Computed values

| Crystal | Symmetry | Theory | Remark | Result |
|---|---|---|---|---|
| triclinic AgLa4O7 | P-1, no. 2 | HSE06 | - | mean atomic volume 16 Å^3/atom |
| monoclinic AlYSe3(20-1) surface | Pm, no. 6 | r2SCAN | may be polar | surface energy per unit area 0.3 J m-2 |
| triclinic Zn7ReO16 | P1, no. 1 | r2SCAN | - | shear elastic modulus 22 GPa; elastic modulus (E) 57 GPa |
| CsCl-type AlNi | - | r2SCAN with the RPA's correction | - | mean formation energy of a set of vacancies (RPA-corrected) 1.06 eV |